wurtzite beryllia, point defect In_Be, charge state +1 by PBEsol (partly with r2SCAN force constants) + T-matrix (remark: not checked against measurements; the defect's scattering is probably a little low; a weak resonance can come from the cell's size; from a small supercell, whose images affect the defect strongly) -> phonon frequency at the scattering resonance 3.5 THz
two-atom system of uncharged Na and Mg in free space, lowest-energy spin-unrestricted solution found by scalar-relativistic Hartree-Fock (remark: unlike r2SCAN's) -> number of spin-up minus spin-down electrons with the atoms 0.125 Å apart 3